formula  symmetry  functional  B/G ratio  compressional wave velocity [km s⁻¹]  transverse sound velocity [km s⁻¹]  Debye sound velocity v_D [km s⁻¹]  Debye temperature [K]  theoretical minimum κ_L [W/(m·K)]
C16H18CuO10  P-1  r2SCAN+rVV10  2.42  4.05  2.09  2.34  335  1.1